Calculated properties

Compound  Symmetry  System  Method  Remark  Result
clean Al(111)  -  reaction AlMe2(OiPr) → AlMe(OiPr)* + Me* (dissociative adsorption), 1.10 nm² surface cell  r2SCAN+rVV10  this method missed its lab check on barriers  energy barrier measured from the adsorbed state 0.65 eV; saddle-point energy relative to the separated reactants -0.96 eV; backward reaction barrier 0.11 eV
zinc-blende GaP  F-43m  Pt on Ga's site, net spin 1 μB at charge -2 and 0 μB at charge -3  r2SCAN + one-dimensional multiphonon theory with HSE06 coupling  such values missed their lab check badly, and real capture can be far faster  direct NMP electron capture cross section, 300 K, charge state -2 1.4e-18 cm²